Computed values

rev-vdW-DF2 run on SiCl4* dissociation to SiCl3* and Cl* on the Co/Si-terminated CoSi(100) surface at a preadsorbed Co coverage of 20.5 nm⁻², 1.17 nm² cell (remark: further bonds break past the saddle) finished: Si-Cl distance in the transition state (breaking bond) = 2.12 Å, magnitude of the transition state's imaginary frequency (rigid slab) = 118 cm-1, net Bader charge on the adsorbate in the transition state = -0.18 e, zero-point correction to the forward barrier = -0.02 eV
rev-vdW-DF2 run on SiCl4* → SiCl3* + Cl* on Si-terminated C54-TiSi2(111) with preadsorbed C6H6 at 1.7 nm⁻², 1.82 nm² cell finished: Si-Cl distance in the transition state (breaking bond) = 2.15 Å, magnitude of the transition state's imaginary frequency (rigid slab) = 108 cm-1, net Bader charge on the adsorbate in the transition state = -0.33 e, zero-point correction to the forward barrier = -0.03 eV